DD-PBE0 on HSE06 geometries run on β-Ga2O3 [C2/m], Re on Ga's site, charge +1, spin 3/2, on the Ga site with 6 O at a mean 2.00 Å, about Cs symmetry, nucleus: Ga with 6 O at 1.91 to 2.14 Å, 3.15 Å from the atom with the most spin, mean of 2 alike (remark: the isotropic part lacks core polarization) finished: ⁶⁹Ga isotropic hyperfine coupling = 33.9 MHz, dipolar hyperfine coupling T(⁶⁹Ga) (A∥ = A_iso + 2T) = 1.08 MHz
r2SCAN on HSE06 geometries run on GaN, (Mn_Ga–F_N) defect complex, charge +1, spin 5/2, about Cs symmetry, nucleus: Ga with 4 N at 1.90 to 1.97 Å, 3.2 Å from the atom with the most spin, mean of 2 alike (remark: the isotropic part lacks core polarization; in a test radical the isotropic part was over 25% off the all-electron value) finished: ⁶⁹Ga isotropic hyperfine coupling = 13.3 MHz, dipolar hyperfine coupling T(⁶⁹Ga) (A∥ = A_iso + 2T) = 0.74 MHz